Computed values

When undoped MgSiO3 (enstatite, Pbca) is measured, the band gap is 8.8 eV (300 K, normal-incidence specular reflectance).
Task: estimate the hybrid DFT (HSE06) result for palladium on the magnesium site in MgSiO₃ post-perovskite (1/12 substitution).
Answer: theoretical largest energy gap near the Fermi level 3.174 eV, theoretical occupied-unoccupied gap 3.174 eV, net spin magnetisation per cell 2 μB and largest atomic spin magnetic moment 1.335 μB

Q: What does hybrid DFT (HSE06) give for a neutral Pb vacancy in CuPbF6 (P-1) (32-atom cell) (remark: doubtful)?
A: The theoretical largest energy gap near the Fermi level is 1.355 eV.

Q: What does hybrid DFT (HSE06) give for gold on the cadmium site (site 2 of 3) in ScCd₃InO₆ (R3m) (1/12 substitution) (remark: doubtful: a hybrid seldom loses a moment, so this one has probably kept a false state from its start)?
A: The theoretical largest energy gap near the Fermi level is 1.065 eV, the theoretical occupied-unoccupied gap is 0.000 eV, the net spin magnetisation per cell is 0.000 μB and the largest atomic spin magnetic moment is 0.000 μB.

Task: estimate the DFT (LDA) result for Al substituting for Ga in In2Ga2P3As (Fmm2) (1 in 8).
Answer: theoretical largest energy gap near the Fermi level 0.457 eV and theoretical occupied-unoccupied gap 0.457 eV